Calculated properties

Crystal	Case	Functional	Remark	ΔE_r averaged over coverage from 0 to this value [eV]
initially bare Si(111), with adatoms and rest atoms (2×2), after adsorbing 3.9 F per nm²	reaction F(g) → F(surface), 1.53 nm² cell	HSE06//r2SCAN+rVV10	r2SCAN+rVV10 missed its lab check on metals	-5.59